Compound, Space group, Case, Theory, Remark, Energy of substitution [eV]
CdHg2Zn2Te5, P1, "Al substituting for Zn (site 2 of 2), 1 in 6", HSE06, doubtful: it includes the strain energy of another functional's geometry, 1.11
C15 TiCo₂, -, "substitutional Na impurity at the Ti site (NaTi), 1-in-8 replacement", r2SCAN, -, 3.00
manganese nitride Mn₈N, Fm3̄m, "substitutional C impurity at the N site (CN), 1-in-4 replacement", r2SCAN, "doubtful: the cells may be in different spin or electronic states, so their differences needn't come from the stated change", 0.53
InGa₄P₄As, Imm2, "substitutional Sn impurity at the Ga site (SnGa) (site 3 of 4), 1-in-12 replacement", HSE06, -, 2.07
trigonal barium silicide, P3̄m1, "substitutional Ta impurity at the Ba site (TaBa), 1-in-9 replacement", r2SCAN+SOC, -, 3.19
zirconium orthogermanate (ZrGeO₄), C2/c, "substitutional Mn impurity at the Zr site (MnZr), 1-in-4 replacement", PBEsol, doubtful: it relaxed to a cell whose proportions differ from the given one's by over 8%, 7.79
intermetallic FeNiGa₂, P4/mmm, "substitutional Si impurity at the Ga site (SiGa), 1-in-16 replacement", r2SCAN, -, -0.26
titanium molybdenum telluride TiMo₃Te₈, Cm, "substitutional Cl impurity at the Te site (ClTe) (site 1 of 4), 1-in-16 replacement", PET-MAD-S 1.6 (machine-learned potential), doubtful: it includes the strain energy of another functional's geometry, -1.43